{"formula": "Bi2Si3O9", "sg": "P63/m", "xc": "HSE12", "theoretical lowest direct bandgap [eV]": 5.588}
{"formula": "NiCrF6", "sg": "No. 148", "case": "-1% biaxial strain parallel to (0001)", "xc": "DFT-HSE06", "theoretical lowest direct bandgap [eV]": 2.777, "largest local magnetic moment (spin contribution) [Bohr magnetons]": 1.815, "E_strain [meV atom⁻¹]": 0.318, "mean in-plane normal stress in the tension-positive convention [GPa]": -0.422}
{"formula": "C4O2Se4", "sg": "No. 14", "xc": "B3LYP", "theoretical lowest direct bandgap [eV]": 3.894}
{"formula": "C8H6N2O2S4", "sg": "No. 2", "xc": "revPBE0", "theoretical lowest direct bandgap [eV]": 2.610}
{"formula": "C6Br6", "sg": "No. 14", "xc": "rev-vdW-DF2", "theoretical lowest direct bandgap [eV]": 2.657}
{"formula": "C4HN5", "sg": "No. 14", "xc": "HSE06+D3(BJ)", "theoretical lowest direct bandgap [eV]": 5.170}
{"formula": "HgSn2C3N6", "sg": "No. 12", "xc": "DFT-PBEsol", "theoretical lowest direct bandgap [eV]": 1.629}
{"formula": "RbScS2", "sg": "P63/mmc", "xc": "DFT-HSE06", "theoretical lowest direct bandgap [eV]": 3.704}
{"formula": "CsLaCdTe3", "sg": "Cmcm", "case": "+1.5% uniaxial strain along [100], other dimensions held", "xc": "DFT-HSE06", "theoretical lowest direct bandgap [eV]": 2.510, "E_strain [meV atom⁻¹]": 1.059, "uniaxial stress (tension positive) [GPa]": 0.614}
{"formula": "BeCdHg4Zn2Te8", "sg": "Cm", "case": "at 2 GPa", "xc": "WC", "remark": "doubtful: the gap is so narrow that the bands may be crossed or inverted", "theoretical lowest direct bandgap [eV]": 0.018}
{"formula": "ZnCaPH", "sg": "No. 166", "xc": "DFT-HSE06", "theoretical lowest direct bandgap [eV]": 3.023, "direction-averaged hole mass mh (harmonic mean) [mₑ]": 0.306}
{"formula": "ZnAgPS2O2", "sg": "No. 5", "xc": "evGW0@r2SCAN", "theoretical lowest direct bandgap [eV]": 4.755}
{"formula": "Au2CO3", "sg": "No. 11", "xc": "TASK", "theoretical lowest direct bandgap [eV]": 1.918}
{"formula": "CoCdCsH6", "sg": "No. 149", "case": "under an applied pressure of 3 GPa", "xc": "DFT-HSE06", "theoretical lowest direct bandgap [eV]": 4.186, "direction-averaged hole mass mh (harmonic mean) [mₑ]": 0.699}
{"formula": "VTlF6", "sg": "No. 148", "case": "in the unit cell of TlCrF6", "xc": "DFT-HSE06", "remark": "doubtful", "theoretical lowest direct bandgap [eV]": 3.085, "shear modulus (VRH average) [GPa]": 10.52, "Young's modulus (Voigt–Reuss–Hill average) [GPa]": 28.72, "elastic stiffness coefficient c11 [GPa]": 54.07, "elastic stiffness coefficient c12 [GPa]": 25.06, "elastic stiffness coefficient c13 [GPa]": 22.98}
{"formula": "Bi2SSe2", "sg": "No. 12", "xc": "rSCAN", "theoretical lowest direct bandgap [eV]": 0.847}